At the r2SCAN level, N_Si + H near the HfO2/Si(001) interface (in the silicon, 2.1 Å away from interface 1 with HfO2, top (001) face) (remark: one site in one model; a metastable level in HSE06; its depth differs with its charge; the same calculation in HSE06 missed its lab check) shows an E(+2/+1) − E_V, with E_V of Si of 0.37 eV.
At the r2SCAN level, an O vacancy with added 2 H near the interface of SiO2 on Si(001) (model 3) (at a depth of 5.6 Å in amorphous SiO2 from interface 1) (remark: one site in one model; one charge is only metastable; the passivant doesn't stay bonded at the defect; includes a wider rearrangement of the stack; its depth differs with its charge; the same calculation in HSE06 missed its lab check) shows an E(+2/0) − E_V, with E_V of Si of -1.71 eV.